Computed values

Y3Bi12IrO24 (space group R-3) | DFT (r2SCAN) | volume 16.8 Å³/atom
RhPb (space group P6/mmm) | DFT (r2SCAN) | shear modulus 56 GPa | Young's modulus 146 GPa
Na2MgB4C4(100) slab (space group P2/c) | band alignment in G0W0 (on r2SCAN's bands) | ionisation energy by G0W0 3.93 eV | electron affinity by G0W0 at the most stable face 1.90 eV
Ti2Nb2InSnB6 (space group P3m1) | DFT (r2SCAN) | volume 11.8 Å³/atom